Calculated properties

ZnTe:Ga (F-43m, [Ga] = 1.1×10²¹ cm⁻³, 6.25% of the Zn sublattice), without spin-orbit coupling, r2SCAN+rVV10 cell size and shape kept as before doping, periodically spaced neutral dopants
functional: LAK on r2SCAN geometries
remark: not checked against measurements; its carriers are neither clearly free nor bound
calculated mean energy of the in-gap dopant band (majority spin, VBM = 0): 1.62 eV
calculated in-gap impurity band minimum above the VBM (majority spin): 1.28 eV
calculated majority-spin in-gap impurity band maximum above the valence band edge: 1.70 eV
in-gap impurity band filling (majority spin): 100 %
Ga-projected weight of the in-gap impurity band (majority spin): 30 %
weight of the majority-spin in-gap impurity band on the neighbors of Ga: 50 %

clean TiN(100), C atom (in C9H24N3Zr; bonded to 2 H, N and C; C-N 1.45 Å, C-C 1.53 Å; one of 2 alike) of the adsorbed product of the step Zr(NEtMe)4 → Zr(NEtMe)3* + NEtMe*, at a coverage of 0.86/nm²
functional: r2SCAN ΔSCF on r2SCAN+rVV10 geometries
remark: not checked against measurements; the product may have lower forms; the hole is probably overscreened in this small cell
core-level C 1s binding-energy shift (relative to C bonded to 2 H, N and C in gaseous Zr(NEtMe)4, after adding the adsorbate-free surface's work function): -1.45 eV
final-state (screening) part of the C 1s shift (relative to C bonded to 2 H, N and C in gaseous Zr(NEtMe)4, after adding the adsorbate-free surface's work function): -1.77 eV

alpha-Ge, N(Ge)–Si(Ge) center, at the measured lattice, charge 0, spin 1/2, about Cs symmetry, nucleus: Ge with 4 Ge at 2.45 Å, 6.17 Å from the atom with the most spin, mean of 2 alike
functional: DFT-HSE06
local spin population from Voronoi analysis: 0.020 electrons
l = 0 projected spin population in the atom's PAW sphere: 0.003 electrons
p contribution to the site's PAW-sphere spin magnetisation: 0.009 electrons

HF2⁻-induced Si–Si cleavage of Si(SiH3)F2-SiH3 in water (cluster model for Si), 1 more explicit water molecule(s), etchant 1 M, non-lowest associative channel
functional: DLPNO-CCSD(T)/CBS//B3LYP-D4 plus ωB97M-V/SMD solvation
remark: this method missed its lab check; rough, as a constrained structure stands in for a saddle; with so few waters the barrier may be far off
ΔG‡ at 25 °C (maximum rise in G from the reactants or any prior minimum): 66.7 kJ/mol

the reaction Sc(Me-amd)Cp2* → Sc(CH3NC(CH3)NCH2)Cp2* + H* on Al/Sc-terminated Al3Sc(111) precovered with 15.3 Al per nm², 2.03 nm² cell, Me-amd: N,N'-dimethylacetamidinate
functional: r2SCAN+rVV10//rev-vdW-DF2
remark: the same calculation in rev-vdW-DF2 missed its lab check on clean surfaces' barriers; the surface itself rearranges; the layer rearranges into a higher form than its reference, and a lower one may exist; the clean surface was searched harder than the layer; only an estimate, as no saddle converged
transition-state destabilization relative to the clean surface, both energies referenced to the gas (positive = less stable): 0.66 eV

elementary step HCOOH(ad) → CHOH(ad) + O(ad) on acac-modified Rh(111) (ligand density 1.3 nm⁻²), 1.57 nm² cell, acac: acetylacetonate
functional: RPBE//rev-vdW-DF2
remark: the barrier may be too high, as the path starts above the reactants' lowest state
activation energy from the adsorbed reactant: 1.17 eV
activation barrier for the back reaction starting from separately adsorbed products: 0.89 eV

SiO2 layer on the (001) surface of silicon, O atom (bonded to 1 Si at 1.60 Å and 1 Al at 1.68 Å with an angle of 121°; bonded to the added Al; 4.3 Å into the amorphous SiO2 from the interface) at a Si dangling bond (backed by three O) with Al in place of the Si (charge 0; 3.2 Å into the amorphous SiO2 from the interface) in a stack
functional: PBEsol ΔSCF on HSE06 geometries
remark: atoms' shifts narrowly missed their lab check; one small model of the interface
oxygen 1s binding energy minus its average over the interior of the amorphous SiO2 lacking the defect: -0.72 eV
initial-state term of the O 1s XPS chemical shift, measured from the mean peak position within the amorphous SiO2 layer of the model without the defect: -0.54 eV
core-hole relaxation contribution to the O 1s chemical shift vs. the defect-free a-SiO2 interior average: -0.18 eV

Si-doped Zn2SnO4 (P4122) with 3.12% of the Zn sites substituted (7.7×10²⁰ cm⁻³), neutral impurity under periodic boundary conditions, site surrounded by 4 O, site-symmetry group 2, cell held at the undoped r2SCAN lattice, without spin-orbit coupling
functional: LAK on r2SCAN geometries
remark: not checked against measurements; another form is close in energy, and other methods may prefer it
scattering potential of the dopant for conduction electrons (product of cell volume and r.m.s. matrix element, wave vector change 0.63 Å⁻¹, 1.11 eV from the band edge): 93 eV Å³

HfZrO4 (Pc), N on O's site next to Y on Zr's site, polar orthorhombic phase, Hf and Zr in alternate (001) planes, charge +1, spin 1/2, on the O site with 2 Hf and 1 Zr at a mean 2.11 Å, about C1 symmetry, nucleus: Y with 7 O at 2.15 to 3.02 Å and 1 N at 2.62 Å, part of the defect, 2.62 Å from the atom with the most spin
functional: PBEsol on HSE06 geometries
local spin population from Voronoi analysis: 0.024 electrons

hydroxylated m-HfO2(-111) with terminal and bridging OH coverages of 2.3 and 2.3 nm⁻², Hf atom (in C8H18HfO2; bonded to 2 O, and to 3 O of the surface) of the adsorbed product of the step O-H* + O-Hf(OtBu)3* → (O)2Hf(OtBu)2* + tBuOH (earlier: Hf(OtBu)4 binds at O-H and loses OtBu as tBuOH), at a coverage of 0.76/nm²
functional: HSE06 ΔSCF on r2SCAN+rVV10 geometries
remark: its lab check passed, but had no case like this; its calibration, in a metal, may not carry over; the product may have lower forms; less sure for a transition metal in a compound
Hf 4f7/2 BE (vs. E_vac of the adsorbate-free surface, one-point calibration to experiment): 21.00 eV

H adatom on Fe(100)
functional: transition-state theory on RPBE
remark: the same calculation in r2SCAN+rVV10 missed its lab check on barriers; only a scale, as the barrier is under 3 kT
jump rate per path along the easiest diffusion direction at 100 °C: 2.7e+12 s⁻¹
jump rate per path along the easiest diffusion direction at 250 °C: 4.2e+12 s⁻¹
jump rate per path along the easiest diffusion direction at 400 °C: 5.6e+12 s⁻¹

polar o-phase (Pca21) Hf0.5Zr0.5O2 (100) film with 6 layers of metal ions and vacuum on both sides, polar axis c, Hf and Zr in alternate planes, 1×2 cell, bare, doped with 1 Ta for Hf and 1 N for O per 51 Å² cell, dopants in the middle layers
functional: LDA on r2SCAN+rVV10 geometries
remark: not checked against measurements; the doped film is only metastable; its sign can depend on which middle layer the dopants took
change with doping in E_vac(high) − E_vac(low), with high and low denoting the faces as ranked before doping: -0.10 eV